At the DFT (r2SCAN) level, ScCdLiCl6 [P-31c, No. 163] shows an in-plane (ab) electron effective mass of 5.1 m_e.